Relaxed structures from a DFT study of these cases:
- a 2-atom Zn cluster on monolayer MoS2
- a single Zn adatom on monolayer MoS2
- a 3-atom Zn cluster on monolayer MoS2
- a 4-atom Zn cluster on monolayer MoS2
- a 5-atom Zn cluster on monolayer MoS2
- a 6-atom Zn cluster on monolayer MoS2

They can include metastable forms and reference structures, such as a clean host or a free molecule. Learned potentials proposed many of the starting structures, and made any amorphous part.

A slab (Mo16S32Zn5), relaxed in r2SCAN+rVV10:
53
Lattice="12.6896 0 0 6.3448 10.9895 0 0 0 21.6" pbc="T T F"
S 1.586 0.915 1.999
S 4.761 0.916 2.009
S 7.927 0.912 2.003
S 11.102 0.914 1.998
S 3.175 3.66 2
S 6.342 3.659 1.998
S 9.519 3.662 1.995
S 12.691 3.663 1.999
S 4.753 6.412 1.984
S 7.936 6.416 1.99
S 11.107 6.413 2.001
S 14.275 6.413 2.004
S 6.346 9.158 1.996
S 9.518 9.157 2.003
S 12.692 9.162 2.013
S 15.858 9.16 2
Mo 7.935 2.744 3.549
Mo 6.346 5.502 3.536
Mo 9.517 5.494 3.549
Mo 17.446 8.243 3.546
Mo 6.346 0.003 3.57
Mo 9.517 0.001 3.554
Mo 12.687 0 3.552
Mo 4.756 2.749 3.564
Mo 11.104 2.746 3.553
Mo 14.274 2.746 3.554
Mo 3.172 5.492 3.551
Mo 12.689 5.492 3.556
Mo 7.928 8.24 3.556
Mo 11.102 8.242 3.56
Mo 14.279 8.241 3.564
Mo 9.513 10.986 3.555
S 1.581 0.915 5.111
S 4.754 0.915 5.117
S 7.935 0.923 5.12
S 11.104 0.917 5.111
S 3.169 3.667 5.119
S 6.351 3.68 5.108
S 9.52 3.663 5.107
S 12.688 3.66 5.111
S 4.765 6.409 5.088
S 7.928 6.408 5.109
S 11.101 6.408 5.111
S 14.28 6.406 5.119
S 6.341 9.155 5.113
S 9.513 9.156 5.115
S 12.69 9.156 5.121
S 15.868 9.159 5.115
Zn 5.83 1.97 7.688
Zn 5.14 4.449 7.801
Zn 16.082 6.41 7.916
Zn 5.915 6.949 7.868
Zn 4.88 5.79 10.035

A slab (Mo16S32Zn5), relaxed in r2SCAN+rVV10:
53
Lattice="12.6896 0 0 6.3448 10.9895 0 0 0 21.6" pbc="T T F"
S 1.571 0.925 1.982
S 4.764 0.924 1.986
S 7.941 0.925 1.997
S 11.097 0.919 2.003
S 3.173 3.668 1.99
S 6.351 3.666 2.008
S 9.512 3.666 2.017
S 12.682 3.665 2.002
S 4.764 6.408 2.009
S 7.931 6.404 2.007
S 11.1 6.397 1.997
S 14.277 6.406 2
S 9.512 9.149 1.986
S 6.341 9.155 1.991
S 12.696 9.153 1.983
S 15.867 9.159 2.001
Mo 3.162 0.006 3.521
Mo 6.356 0.002 3.538
Mo 1.592 2.753 3.547
Mo 11.106 8.231 3.538
Mo 14.28 8.24 3.549
Mo 6.344 10.984 3.548
Mo 9.516 0 3.56
Mo 7.926 2.743 3.57
Mo 11.104 2.747 3.564
Mo 4.753 2.755 3.553
Mo 3.173 5.49 3.558
Mo 6.348 5.493 3.568
Mo 9.518 5.502 3.57
Mo 12.69 5.495 3.559
Mo 4.763 8.245 3.558
Mo 7.922 8.243 3.553
S 1.599 0.909 5.108
S 4.747 0.902 5.102
S 7.918 0.907 5.122
S 11.107 0.911 5.115
S 3.172 3.65 5.12
S 6.334 3.656 5.127
S 9.517 3.664 5.125
S 12.696 3.662 5.115
S 4.756 6.411 5.117
S 7.932 6.423 5.128
S 11.106 6.424 5.121
S 14.278 6.411 5.114
S 6.357 9.166 5.12
S 9.524 9.173 5.101
S 12.682 9.162 5.094
S 15.862 9.155 5.115
Zn 3.351 1.43 7.522
Zn 11.265 9.985 7.48
Zn 8.305 10.111 7.503
Zn 5.886 1.387 7.705
Zn 9.656 7.97 7.704

A slab (Mo16S32Zn5), relaxed in r2SCAN+rVV10:
53
Lattice="12.6896 0 0 6.3448 10.9895 0 0 0 21.6" pbc="T T F"
S 1.581 0.923 1.987
S 4.772 0.925 1.981
S 7.937 0.92 2.001
S 11.094 0.925 1.995
S 3.171 3.67 1.99
S 6.349 3.667 2.004
S 9.521 3.666 2.016
S 12.683 3.665 2.005
S 4.758 6.405 2.002
S 7.933 6.398 1.999
S 11.102 6.404 2.007
S 14.271 6.407 2.008
S 9.521 9.149 1.988
S 6.34 9.154 1.985
S 12.694 9.153 1.99
S 15.857 9.158 1.999
Mo 3.184 0.007 3.522
Mo 12.68 0.003 3.539
Mo 4.752 2.752 3.549
Mo 7.93 8.232 3.543
Mo 17.444 8.241 3.548
Mo 12.692 10.984 3.544
Mo 9.52 0 3.559
Mo 7.93 2.747 3.563
Mo 11.108 2.744 3.568
Mo 1.592 2.755 3.552
Mo 3.173 5.491 3.559
Mo 6.345 5.496 3.563
Mo 9.517 5.501 3.57
Mo 12.687 5.492 3.566
Mo 11.113 8.243 3.553
Mo 14.273 8.244 3.558
S 1.596 0.902 5.108
S 4.744 0.913 5.107
S 7.927 0.91 5.112
S 11.113 0.908 5.12
S 3.171 3.652 5.12
S 6.338 3.66 5.116
S 9.518 3.663 5.124
S 12.7 3.654 5.127
S 4.755 6.413 5.115
S 7.93 6.424 5.124
S 11.104 6.421 5.127
S 14.277 6.411 5.117
S 6.349 9.164 5.097
S 9.513 9.171 5.1
S 12.678 9.166 5.119
S 15.862 9.156 5.114
Zn 3.226 1.207 7.488
Zn 7.586 10.086 7.467
Zn 10.861 9.863 7.576
Zn 13.422 1.609 7.74
Zn 9.135 8.006 7.711

A slab (Mo16S32Zn5), relaxed in r2SCAN+rVV10:
53
Lattice="12.6896 0 0 6.3448 10.9895 0 0 0 21.6" pbc="T T F"
S 1.59 0.917 2.003
S 4.755 0.915 2.008
S 7.927 0.913 1.998
S 11.105 0.917 1.995
S 3.173 3.665 2.004
S 6.34 3.656 1.992
S 9.519 3.664 1.995
S 12.692 3.664 1.998
S 4.751 6.406 1.982
S 7.936 6.413 1.995
S 11.107 6.414 2.002
S 14.278 6.411 2.003
S 6.348 9.161 1.995
S 9.518 9.159 2.005
S 12.687 9.155 2.008
S 15.854 9.158 1.992
Mo 9.518 0.002 3.549
Mo 7.933 2.748 3.549
Mo 6.339 5.492 3.533
Mo 17.443 8.238 3.535
Mo 3.168 -0.001 3.564
Mo 6.345 0 3.562
Mo 12.691 0.006 3.553
Mo 4.759 2.749 3.561
Mo 11.104 2.748 3.552
Mo 14.274 2.75 3.555
Mo 3.174 5.496 3.562
Mo 9.523 5.493 3.553
Mo 12.691 5.492 3.554
Mo 7.933 8.243 3.556
Mo 11.101 8.239 3.564
Mo 14.278 8.241 3.562
S 1.581 0.922 5.118
S 4.76 0.916 5.12
S 7.935 0.919 5.109
S 11.101 0.918 5.108
S 3.175 3.664 5.122
S 6.349 3.67 5.11
S 9.518 3.66 5.108
S 12.687 3.662 5.114
S 4.771 6.416 5.089
S 7.93 6.402 5.112
S 11.106 6.404 5.118
S 14.277 6.412 5.122
S 6.338 9.161 5.112
S 9.506 9.151 5.131
S 12.69 9.159 5.12
S 15.869 9.158 5.111
Zn 7.783 8.16 7.343
Zn 4.363 4.792 7.795
Zn 15.825 7.03 7.752
Zn 5.698 6.992 8.269
Zn 4.024 6.109 10.014

A slab (Mo16S32Zn5), relaxed in r2SCAN+rVV10:
53
Lattice="12.6896 0 0 6.3448 10.9895 0 0 0 21.6" pbc="T T F"
S 1.58 0.918 1.992
S 4.768 0.916 1.987
S 7.936 0.914 2.007
S 11.104 0.915 2.007
S 3.169 3.665 1.992
S 6.349 3.661 1.995
S 9.521 3.664 2.01
S 12.684 3.664 1.999
S 4.755 6.412 1.993
S 7.937 6.407 1.997
S 11.1 6.414 2.004
S 14.273 6.413 1.996
S 6.344 9.158 2.001
S 9.522 9.15 1.985
S 12.687 9.156 2.005
S 15.859 9.159 2.005
Mo 3.178 -0.001 3.527
Mo 4.757 2.748 3.546
Mo 14.274 2.753 3.549
Mo 6.34 5.494 3.545
Mo 12.691 5.497 3.549
Mo 15.86 5.495 3.55
Mo 7.94 8.24 3.546
Mo 0.001 0.001 3.558
Mo 6.343 0.001 3.558
Mo 7.931 2.748 3.56
Mo 11.108 2.747 3.564
Mo 9.518 5.498 3.565
Mo 11.101 8.243 3.565
Mo 14.273 8.239 3.558
Mo 17.443 8.238 3.555
Mo 15.865 10.986 3.564
S 1.596 0.92 5.109
S 4.751 0.919 5.105
S 7.93 0.917 5.117
S 11.114 0.91 5.13
S 3.174 3.664 5.104
S 6.337 3.664 5.107
S 9.516 3.661 5.122
S 12.696 3.669 5.116
S 4.756 6.404 5.108
S 7.928 6.414 5.117
S 11.104 6.411 5.125
S 14.277 6.406 5.112
S 6.345 9.151 5.117
S 9.512 9.174 5.095
S 12.688 9.161 5.124
S 15.859 9.151 5.118
Zn 6.572 10.905 7.379
Zn 9.384 7.169 7.48
Zn 11.038 9.094 7.924
Zn 8.475 9.474 8.318
Zn 9.819 7.935 9.889

A slab (Mo16S32Zn5), relaxed in PBEsol:
53
Lattice="12.5632 0 0 6.2816 10.8801 0 0 0 21.3849" pbc="T T F"
S 1.55 0.918 1.941
S 4.719 0.917 1.943
S 9.417 9.055 1.944
S 12.572 9.062 1.942
S 7.864 0.917 1.959
S 10.986 0.91 1.966
S 3.141 3.633 1.952
S 6.289 3.633 1.971
S 9.416 3.63 1.98
S 12.556 3.632 1.966
S 4.719 6.342 1.974
S 7.851 6.338 1.971
S 10.991 6.332 1.959
S 14.135 6.34 1.964
S 6.278 9.065 1.952
S 15.71 9.069 1.963
Mo 3.129 0.007 3.478
Mo 6.291 0.001 3.5
Mo 9.42 0 3.526
Mo 1.576 2.724 3.512
Mo 4.705 2.727 3.516
Mo 7.845 2.715 3.536
Mo 10.993 2.72 3.528
Mo 3.141 5.434 3.524
Mo 6.285 5.438 3.538
Mo 9.423 5.448 3.536
Mo 12.563 5.442 3.527
Mo 4.716 8.163 3.523
Mo 7.844 8.162 3.517
Mo 10.997 8.151 3.501
Mo 14.138 8.158 3.513
Mo 6.281 10.874 3.513
S 1.588 0.898 5.076
S 4.698 0.889 5.063
S 7.835 0.897 5.091
S 10.997 0.903 5.082
S 3.14 3.607 5.09
S 6.269 3.613 5.098
S 9.422 3.627 5.091
S 12.569 3.624 5.082
S 4.707 6.35 5.087
S 14.137 6.348 5.082
S 7.857 6.364 5.099
S 10.992 6.366 5.091
S 6.298 9.076 5.09
S 9.431 9.087 5.063
S 12.555 9.072 5.061
S 15.705 9.063 5.082
Zn 3.288 1.457 7.397
Zn 11.129 9.909 7.362
Zn 8.205 10.011 7.393
Zn 5.828 1.428 7.573
Zn 9.549 7.856 7.585

A slab (Mo16S32Zn5), relaxed in rev-vdW-DF2:
53
Lattice="12.6803 0 0 6.3402 10.9815 0 0 0 21.5842" pbc="T T F"
S 1.576 0.921 1.973
S 4.759 0.921 1.98
S 7.929 0.922 1.985
S 11.092 0.92 1.987
S 3.172 3.663 1.977
S 6.345 3.659 1.99
S 9.507 3.663 2.001
S 12.674 3.661 1.988
S 4.758 6.403 1.987
S 7.929 6.403 1.99
S 11.092 6.399 1.986
S 14.265 6.401 1.982
S 6.34 9.149 1.977
S 9.508 9.145 1.981
S 12.682 9.15 1.974
S 15.854 9.153 1.981
Mo 3.163 0.004 3.535
Mo 6.347 0 3.546
Mo 1.589 2.749 3.547
Mo 4.757 8.238 3.549
Mo 11.098 8.23 3.547
Mo 14.269 8.234 3.543
Mo 6.339 10.977 3.547
Mo 9.51 0 3.554
Mo 7.921 2.742 3.566
Mo 11.096 2.745 3.562
Mo 4.752 2.751 3.553
Mo 3.17 5.488 3.551
Mo 6.342 5.49 3.556
Mo 9.511 5.496 3.566
Mo 12.68 5.491 3.555
Mo 7.919 8.236 3.553
S 1.591 0.912 5.116
S 4.747 0.906 5.116
S 7.921 0.907 5.128
S 11.098 0.909 5.124
S 3.168 3.655 5.124
S 6.332 3.66 5.131
S 9.509 3.661 5.133
S 12.687 3.66 5.125
S 4.754 6.407 5.121
S 7.921 6.414 5.131
S 11.1 6.414 5.129
S 14.268 6.408 5.12
S 15.851 9.148 5.119
S 6.344 9.155 5.123
S 9.514 9.163 5.116
S 12.682 9.151 5.109
Zn 11.246 10.002 7.63
Zn 3.261 1.579 7.688
Zn 8.166 10.101 7.693
Zn 5.931 1.539 7.9
Zn 9.592 7.843 7.91

A slab (Mo16S32Zn5), relaxed in PBEsol:
53
Lattice="12.5632 0 0 6.2816 10.8801 0 0 0 21.3849" pbc="T T F"
S 4.724 0.906 1.949
S 4.711 6.349 1.95
S 1.562 0.911 1.954
S 7.856 0.9 1.968
S 10.991 0.908 1.968
S 3.137 3.624 1.95
S 6.284 3.625 1.954
S 9.431 3.629 1.971
S 12.556 3.625 1.962
S 7.858 6.346 1.961
S 10.988 6.355 1.969
S 14.129 6.351 1.954
S 6.285 9.065 1.964
S 9.428 9.052 1.952
S 12.557 9.064 1.97
S 15.7 9.07 1.965
Mo 6.279 0.001 3.525
Mo 12.563 0.002 3.521
Mo 4.709 2.721 3.509
Mo 7.852 2.721 3.518
Mo 10.997 2.719 3.531
Mo 14.132 2.725 3.515
Mo 3.14 5.44 3.506
Mo 6.276 5.438 3.508
Mo 9.423 5.444 3.531
Mo 12.565 5.442 3.513
Mo 7.86 8.157 3.517
Mo 10.99 8.161 3.539
Mo 14.131 8.155 3.52
Mo 17.27 8.156 3.516
Mo 9.428 10.878 3.49
Mo 15.707 10.877 3.529
S 1.581 0.91 5.077
S 4.7 0.909 5.073
S 7.851 0.912 5.083
S 11.006 0.899 5.099
S 3.144 3.632 5.068
S 6.276 3.626 5.071
S 9.418 3.624 5.087
S 12.571 3.635 5.083
S 4.705 6.34 5.071
S 7.847 6.347 5.087
S 10.993 6.343 5.1
S 14.139 6.339 5.076
S 6.276 9.062 5.087
S 9.415 9.088 5.071
S 12.566 9.072 5.094
S 15.702 9.057 5.084
Zn 6.444 10.843 7.275
Zn 9.361 7.181 7.355
Zn 11.003 9.147 7.706
Zn 8.425 9.503 8.159
Zn 9.832 8.016 9.751

A slab (Mo16S32Zn5), relaxed in rev-vdW-DF2:
53
Lattice="12.6803 0 0 6.3402 10.9815 0 0 0 21.5842" pbc="T T F"
S 1.58 0.915 1.986
S 4.759 0.915 1.979
S 7.925 0.915 1.987
S 11.097 0.915 1.988
S 3.169 3.659 1.982
S 6.342 3.658 1.983
S 9.511 3.664 1.991
S 12.678 3.658 1.983
S 4.754 6.407 1.982
S 7.928 6.405 1.984
S 11.093 6.407 1.986
S 14.266 6.406 1.979
S 9.513 9.146 1.978
S 6.34 9.153 1.991
S 12.678 9.15 1.986
S 15.851 9.152 1.985
Mo 4.754 2.745 3.549
Mo 3.17 5.49 3.549
Mo 6.337 5.49 3.546
Mo 12.684 5.49 3.545
Mo 7.93 8.235 3.549
Mo 14.266 8.233 3.549
Mo 9.514 10.979 3.54
Mo 6.338 0 3.554
Mo 12.679 0.002 3.561
Mo 7.925 2.746 3.555
Mo 11.097 2.747 3.556
Mo 14.265 2.748 3.552
Mo 9.51 5.495 3.56
Mo 4.753 8.234 3.554
Mo 11.096 8.236 3.558
Mo 15.85 10.98 3.553
S 1.592 0.917 5.125
S 4.75 0.916 5.12
S 7.924 0.915 5.124
S 11.092 0.916 5.124
S 3.172 3.662 5.118
S 6.336 3.662 5.119
S 9.509 3.661 5.128
S 12.684 3.665 5.123
S 4.754 6.402 5.119
S 7.92 6.408 5.125
S 11.101 6.404 5.124
S 14.267 6.403 5.119
S 6.34 9.147 5.13
S 15.848 9.148 5.123
S 9.506 9.159 5.114
S 12.684 9.152 5.122
Zn 12.649 0.134 7.77
Zn 9.56 7.137 7.826
Zn 11.179 9.265 8.043
Zn 8.487 9.578 8.239
Zn 9.813 8.324 10.237

A slab (Mo16S32Zn6), relaxed in r2SCAN+rVV10:
54
Lattice="12.6896 0 0 6.3448 10.9895 0 0 0 21.6" pbc="T T F"
S 1.587 0.925 1.988
S 4.77 0.92 2.005
S 7.932 0.917 2.024
S 11.095 0.922 2.008
S 3.175 3.661 2.008
S 6.347 3.653 2.007
S 9.518 3.653 2.008
S 12.689 3.663 2.012
S 4.75 6.406 1.988
S 7.93 6.391 1.975
S 11.111 6.406 1.989
S 14.275 6.414 2.008
S 6.327 9.168 1.975
S 9.534 9.168 1.973
S 12.699 9.165 2.005
S 15.855 9.165 2.007
Mo 0.002 0.005 3.545
Mo 3.169 0.006 3.542
Mo 6.337 5.494 3.546
Mo 9.522 5.494 3.545
Mo 4.754 8.236 3.545
Mo 7.929 8.241 3.495
Mo 11.107 8.236 3.542
Mo 1.585 2.744 3.56
Mo 4.759 2.747 3.565
Mo 11.101 2.746 3.568
Mo 7.93 2.754 3.572
Mo 3.172 5.495 3.558
Mo 12.686 5.495 3.56
Mo 14.275 8.243 3.565
Mo 12.684 10.986 3.571
Mo 15.867 10.986 3.572
S 1.588 0.898 5.112
S 4.746 0.907 5.121
S 7.931 0.916 5.127
S 11.118 0.906 5.122
S 3.171 3.665 5.119
S 6.346 3.679 5.122
S 9.516 3.68 5.122
S 12.693 3.665 5.122
S 4.771 6.418 5.11
S 7.929 6.444 5.095
S 11.089 6.421 5.112
S 14.276 6.409 5.119
S 6.373 9.139 5.096
S 9.493 9.144 5.087
S 12.675 9.151 5.121
S 15.876 9.151 5.122
Zn 6.499 7.419 7.457
Zn 9.371 7.427 7.507
Zn 7.943 9.882 7.511
Zn 10.464 9.705 7.721
Zn 7.942 5.357 7.789
Zn 18.112 9.709 7.784

A slab (Mo16S32Zn6), relaxed in r2SCAN+rVV10:
54
Lattice="12.6896 0 0 6.3448 10.9895 0 0 0 21.6" pbc="T T F"
S 1.587 0.917 2.016
S 4.756 0.908 2.005
S 7.93 0.896 1.989
S 11.106 0.91 2.005
S 3.164 3.665 2.005
S 6.335 3.657 1.972
S 9.527 3.658 1.973
S 12.696 3.666 2.006
S 4.741 6.42 1.989
S 7.932 6.422 1.973
S 11.123 6.421 1.99
S 14.277 6.412 2.016
S 6.341 9.163 2.005
S 9.523 9.162 2.006
S 12.691 9.158 2.016
S 15.864 9.159 2.016
Mo 4.751 2.743 3.548
Mo 7.93 2.735 3.517
Mo 11.107 2.744 3.549
Mo 6.333 5.501 3.517
Mo 9.527 5.501 3.518
Mo 7.93 8.247 3.549
Mo -0.001 -0.001 3.566
Mo 6.346 0.005 3.564
Mo 9.514 0.007 3.563
Mo 14.274 2.747 3.568
Mo 3.178 5.493 3.564
Mo 12.684 5.493 3.564
Mo 4.762 8.236 3.563
Mo 11.099 8.238 3.564
Mo 14.276 8.242 3.571
Mo 9.516 10.988 3.568
S 1.587 0.916 5.127
S 4.76 0.927 5.123
S 7.931 0.944 5.116
S 11.102 0.927 5.119
S 3.183 3.659 5.123
S 6.359 3.671 5.081
S 9.501 3.674 5.086
S 12.679 3.659 5.124
S 4.783 6.396 5.116
S 7.932 6.391 5.086
S 11.081 6.398 5.114
S 14.276 6.407 5.122
S 6.353 9.152 5.119
S 9.508 9.151 5.124
S 12.687 9.16 5.122
S 15.866 9.16 5.121
Zn 7.918 2.926 7.63
Zn 6.477 5.417 7.629
Zn 9.372 5.408 7.586
Zn 5.344 3.097 7.781
Zn 10.487 3.09 7.826
Zn 7.933 7.539 7.826

A slab (Mo16S32Zn6), relaxed in r2SCAN+rVV10:
54
Lattice="12.6896 0 0 6.3448 10.9895 0 0 0 21.6" pbc="T T F"
S 1.602 0.925 1.974
S 4.769 0.922 2.003
S 7.926 0.923 2.007
S 11.087 0.926 1.977
S 3.182 3.668 2.003
S 6.347 3.664 2.022
S 9.51 3.669 2.009
S 12.688 3.672 1.992
S 4.76 6.401 2.006
S 7.932 6.4 2.005
S 11.103 6.408 2.011
S 14.276 6.408 2.011
S 6.344 9.14 1.976
S 9.526 9.155 1.988
S 12.69 9.16 2.009
S 15.852 9.154 1.989
Mo 0 0 3.497
Mo 11.104 2.752 3.548
Mo 14.274 2.753 3.542
Mo 7.936 8.241 3.542
Mo 17.439 8.242 3.544
Mo 9.521 10.985 3.541
Mo 15.858 10.981 3.547
Mo 6.344 0.001 3.564
Mo 4.754 2.745 3.568
Mo 7.935 2.745 3.573
Mo 3.173 5.493 3.565
Mo 6.345 5.5 3.571
Mo 9.515 5.494 3.568
Mo 12.688 5.492 3.563
Mo 11.101 8.242 3.558
Mo 14.277 8.242 3.56
S 1.564 0.902 5.09
S 4.745 0.909 5.12
S 7.944 0.908 5.122
S 11.132 0.896 5.097
S 12.694 3.644 5.113
S 3.161 3.654 5.12
S 6.343 3.664 5.126
S 9.53 3.656 5.122
S 4.759 6.427 5.122
S 7.929 6.429 5.12
S 11.105 6.415 5.121
S 14.276 6.411 5.119
S 6.343 9.189 5.096
S 9.503 9.168 5.11
S 12.688 9.156 5.117
S 15.874 9.163 5.112
Zn 12.694 1.687 7.508
Zn 7.785 10.186 7.511
Zn 17.677 10.171 7.513
Zn 10.161 1.431 7.775
Zn 2.534 1.471 7.758
Zn 6.407 8.066 7.773

A slab (Mo16S32Zn6), relaxed in r2SCAN+rVV10:
54
Lattice="12.6896 0 0 6.3448 10.9895 0 0 0 21.6" pbc="T T F"
S 1.583 0.902 1.992
S 4.76 0.911 1.995
S 7.931 0.918 2.004
S 11.101 0.912 1.994
S 3.181 3.666 1.974
S 6.352 3.668 2.002
S 9.514 3.667 2.005
S 12.683 3.663 1.989
S 4.767 6.415 2.003
S 7.932 6.41 2.018
S 11.091 6.415 1.998
S 14.278 6.42 1.987
S 6.346 9.156 2.011
S 9.518 9.155 2.01
S 12.686 9.159 2.003
S 15.865 9.16 2.002
Mo 1.594 2.738 3.525
Mo 4.761 2.744 3.542
Mo 3.175 5.495 3.542
Mo 12.681 5.506 3.537
Mo 3.172 0.001 3.554
Mo 6.343 0.001 3.557
Mo 9.519 0.001 3.555
Mo 12.682 0.006 3.558
Mo 7.93 2.746 3.559
Mo 11.099 2.736 3.552
Mo 6.341 5.491 3.567
Mo 9.525 5.493 3.569
Mo 7.932 8.245 3.569
Mo 11.102 8.239 3.561
Mo 14.276 8.247 3.551
Mo 17.445 8.243 3.562
S 1.583 0.932 5.123
S 4.754 0.921 5.114
S 7.931 0.914 5.114
S 11.108 0.923 5.121
S 3.171 3.659 5.067
S 6.338 3.657 5.12
S 9.525 3.657 5.122
S 12.701 3.661 5.097
S 4.749 6.404 5.121
S 7.932 6.409 5.123
S 11.117 6.4 5.124
S 14.27 6.407 5.103
S 6.341 9.163 5.119
S 9.52 9.164 5.119
S 12.691 9.16 5.114
S 15.858 9.161 5.114
Zn 12.728 2.217 7.468
Zn 11.574 4.462 7.527
Zn 3.991 4.475 7.846
Zn 14.116 4.852 7.75
Zn 2.681 2.309 7.876
Zn 2.482 3.87 9.98

A slab (Mo16S32Zn6), relaxed in r2SCAN+rVV10:
54
Lattice="12.6896 0 0 6.3448 10.9895 0 0 0 21.6" pbc="T T F"
S 1.589 0.902 1.991
S 4.762 0.913 1.996
S 7.928 0.918 2.005
S 11.1 0.912 1.993
S 3.18 3.66 1.989
S 6.348 3.666 2.005
S 9.512 3.668 2.003
S 12.681 3.665 1.976
S 4.772 6.416 1.996
S 7.932 6.408 2.016
S 11.097 6.415 2.007
S 14.272 6.42 1.988
S 6.346 9.153 2.004
S 9.521 9.155 2.009
S 12.687 9.162 2.006
S 15.864 9.159 2.001
Mo 11.1 2.742 3.545
Mo 14.268 2.739 3.526
Mo 3.178 5.504 3.535
Mo 12.687 5.495 3.545
Mo 3.179 0.005 3.556
Mo 6.341 0.003 3.559
Mo 9.517 0.001 3.554
Mo 12.685 0 3.55
Mo 4.763 2.736 3.552
Mo 7.93 2.747 3.56
Mo 6.338 5.492 3.567
Mo 9.522 5.492 3.569
Mo 4.758 8.241 3.559
Mo 7.931 8.245 3.564
Mo 11.105 8.243 3.564
Mo 14.275 8.247 3.553
S 1.587 0.927 5.119
S 4.752 0.923 5.123
S 7.933 0.915 5.115
S 11.11 0.918 5.114
S 3.162 3.667 5.099
S 6.337 3.658 5.123
S 9.523 3.657 5.121
S 12.694 3.658 5.068
S 4.746 6.404 5.116
S 7.93 6.412 5.121
S 11.113 6.405 5.126
S 14.286 6.403 5.106
S 6.343 9.162 5.114
S 9.518 9.163 5.119
S 12.693 9.161 5.117
S 15.861 9.162 5.113
Zn 2.79 2.197 7.537
Zn 4.258 4.237 7.638
Zn 14.468 4.857 7.623
Zn 12.797 2.18 7.749
Zn 11.883 4.532 7.802
Zn 13.515 3.631 9.789

A slab (Mo16S32Zn6), relaxed in r2SCAN+rVV10:
54
Lattice="12.6896 0 0 6.3448 10.9895 0 0 0 21.6" pbc="T T F"
S 1.593 0.912 1.99
S 4.762 0.919 2.005
S 7.926 0.92 2.003
S 11.096 0.917 1.978
S 3.185 3.667 1.996
S 6.346 3.66 2.017
S 9.511 3.666 2.006
S 12.686 3.673 1.988
S 4.76 6.406 2.004
S 7.935 6.409 2.01
S 11.101 6.415 2.005
S 14.277 6.411 2
S 6.347 9.145 1.993
S 9.521 9.156 1.994
S 12.688 9.161 2.005
S 15.858 9.153 1.992
Mo 11.099 2.747 3.545
Mo 1.592 2.756 3.537
Mo 15.858 10.983 3.544
Mo 19.026 10.98 3.529
Mo 6.343 0 3.56
Mo 4.751 2.744 3.566
Mo 7.937 2.744 3.569
Mo 3.171 5.493 3.558
Mo 6.345 5.498 3.564
Mo 9.519 5.495 3.563
Mo 12.689 5.5 3.551
Mo 7.938 8.248 3.556
Mo 11.1 8.245 3.559
Mo 14.276 8.243 3.554
Mo 17.443 8.242 3.55
Mo 9.521 10.978 3.552
S 1.575 0.921 5.099
S 4.75 0.91 5.123
S 7.937 0.909 5.121
S 11.108 0.912 5.069
S 3.16 3.657 5.117
S 6.344 3.663 5.12
S 9.527 3.657 5.127
S 12.7 3.657 5.106
S 4.756 6.414 5.114
S 7.933 6.416 5.119
S 11.106 6.414 5.116
S 14.275 6.414 5.113
S 6.346 9.169 5.122
S 9.512 9.166 5.124
S 12.691 9.157 5.114
S 15.87 9.162 5.115
Zn 12.899 2.125 7.562
Zn 7.437 10.415 7.556
Zn 2.657 1.394 7.673
Zn 17.427 10.366 7.691
Zn 10.318 1.778 7.811
Zn 12.043 0.741 9.712

A slab (Mo16S32Zn6), relaxed in r2SCAN+rVV10:
54
Lattice="12.6896 0 0 6.3448 10.9895 0 0 0 21.6" pbc="T T F"
S 1.587 0.918 2.008
S 4.752 0.912 1.989
S 7.931 0.896 1.975
S 11.112 0.911 1.989
S 3.164 3.67 2.005
S 6.328 3.673 1.975
S 9.533 3.672 1.975
S 12.698 3.671 2.006
S 4.747 6.414 2.003
S 7.931 6.42 1.989
S 11.114 6.414 2.006
S 14.275 6.41 2.021
S 12.691 9.147 2.005
S 15.859 9.147 2.003
S 6.343 9.157 2.007
S 9.52 9.157 2.008
Mo 6.339 -0.001 3.545
Mo 4.755 2.743 3.545
Mo 7.929 2.747 3.498
Mo 11.107 2.742 3.545
Mo 6.347 5.501 3.543
Mo 9.515 5.501 3.545
Mo 15.869 10.988 3.543
Mo -0.001 0.001 3.559
Mo 3.175 0.001 3.56
Mo 1.587 2.749 3.566
Mo 3.176 5.493 3.571
Mo 12.686 5.493 3.573
Mo 4.758 8.242 3.564
Mo 7.931 8.241 3.56
Mo 11.104 8.242 3.566
Mo 14.276 8.246 3.571
S 1.586 0.914 5.12
S 4.772 0.924 5.112
S 7.932 0.946 5.095
S 11.09 0.922 5.111
S 6.371 3.649 5.095
S 9.491 3.648 5.094
S 3.186 3.656 5.123
S 12.676 3.655 5.123
S 4.772 6.404 5.122
S 7.93 6.396 5.111
S 11.09 6.403 5.123
S 14.276 6.411 5.13
S 6.345 9.158 5.119
S 9.516 9.159 5.12
S 12.69 9.173 5.123
S 15.862 9.172 5.122
Zn 6.518 1.931 7.504
Zn 9.361 1.907 7.53
Zn 7.919 4.41 7.529
Zn 5.392 4.193 7.796
Zn 10.445 4.197 7.766
Zn 14.26 10.813 7.794
